Calculated properties

formula & case & method & remark & core-level O 1s binding energy (from the vacuum level of the adsorbate-free surface, calibrated to one measured line) [eV] & core-level O 1s binding-energy shift (relative to the substrate's own line) [eV] & initial-state part of the O 1s shift (relative to the substrate's own line) [eV] & final-state (screening) part of the O 1s shift (relative to the substrate's own line) [eV] \\
\hline
amorphous HfO2 with 6.7 OH per nm² & surface O atom (bonded to 3 Hf, and to Si of the adsorbate; 2.5 Å below the adsorbate-free surface's top heavy atom) beside intact adsorbed SiH2, coverage 0.84 per nm² & r2SCAN ΔSCF on r2SCAN+rVV10 geometries & its lab check passed, but had no case like this; one small patch, and a learned potential made the glass; at best metastable, as a reacted form is lower; a bond of the surface opens & 535.16 & 0.81 & 0.72 & 0.09 \\